{"compound": "monoclinic HfO2", "space_group": "P21/c", "system": "S on O's site next to W on Hf's site", "method": "r²SCAN", "remark": "a level of S_O–W_Hf may be missing", "metastable transition level above valence band (+5/+4) [eV]": -0.20, "metastable transition level above valence band (+4/+3) [eV]": 1.02, "metastable transition level above valence band (+3/+2) [eV]": 0.40, "metastable transition level above valence band (-1/-2) [eV]": 4.53}